According to B3LYP-D4/C-PCM, the first transition state in the aqueous cleavage of the Si-H bond of SiF3-H by HF (3 further explicit waters, etchant at 1 mol/L, associative path; at this point: Si-F forms and 2 H transfers) has a Si-H distance (bond to the leaving group) of 1.449 Å, a magnitude of the imaginary frequency of 84 cm-1, a Si-F distance (forming bond) of 2.505 Å and an angle between the forming bond and the bond to the leaving group of 73 degrees.
At the B3LYP-D4/C-PCM level, the second transition state in the aqueous oxidation of the Si-H bond of SiH(SiH3)2-H (a cluster model of silicon) by H2O2 with NH3 (3 further explicit waters, etchant at 1 mol/L, its parts already together, multistep oxidation; at this point: H-O forms, Si-H breaks and O-O breaks) shows a Si-H distance (bond to the leaving group) of 1.617 Å and a magnitude of the imaginary frequency of 624 cm-1.
According to ωB97X-D3(BJ), gaseous SiH(NMe2)⁺ (doublet, cation of: (dimethylamido)hydridosilicon) has a Si-H distance (center to ligand) of 1.491 Å, a Si-N distance of 1.638 Å and a H-Si-N angle of 117 degrees.
According to ωB97X-D3(BJ), the gas-phase oxidative addition Pt(CH3)2(cod) + SiH4 → PtH(SiH3)(CH3)2(cod) (cod: 1,5-cyclooctadiene) (remark: a species has a lower, rearranged form) has a Si-H distance (broken bond, in the product) of 2.59 Å, a Si-H Mayer bond order (broken bond, in the product) of 0.07, a Pt-Si distance (new bond in the product) of 2.29 Å, a Pt-Si Mayer bond order (new bond in the product) of 0.93, a Pt-H distance (new bond in the product) of 1.62 Å and a Pt-H Mayer bond order (new bond in the product) of 0.74.
According to B3LYP-D4/C-PCM, the intermediate in the aqueous oxidation of the Si-H bond of Si(GeH3)2(OH)-H (a cluster model of SiGe) by HO2⁻ (3 further explicit waters, etchant at 1 mol/L, multistep oxidation; at this point: adduct) has a Si-H distance (bond to the leaving group) of 1.497 Å.
At the B3LYP-D4/C-PCM level, the first transition state in the aqueous cleavage of the Si-H bond of Si(SiH3)(SnH3)(OH)-H (a cluster model of SiGeSn) by OH⁻ (3 further explicit waters, etchant at 1 mol/L, associative path; at this point: Si-O forms) shows a Si-H distance (bond to the leaving group) of 1.508 Å, a magnitude of the imaginary frequency of 94 cm-1, a Si-O distance (forming bond) of 2.483 Å and an angle between the forming bond and the bond to the leaving group of 175 degrees.
At the ωB97X-D3(BJ) level, gaseous SiH2(iPr)⁻ (singlet, anion of: dihydrido(isopropyl)silicon) shows a Si-H distance (center to ligand) of 1.544 Å, a Si-C distance (center to ligand) of 1.963 Å, a smallest C-Si-H angle of 96 degrees, a largest C-Si-H angle of 97 degrees and a H-Si-H angle of 95 degrees.
At the B3LYP-D4/C-PCM level, the intermediate in the aqueous cleavage of the Si-H bond of Si(GeH3)(SiH3)(OH)-H (a cluster model of SiGe) by OH⁻ (3 further explicit waters, etchant at 1 mol/L, associative path; at this point: adduct) shows a Si-H distance (bond to the leaving group) of 1.495 Å.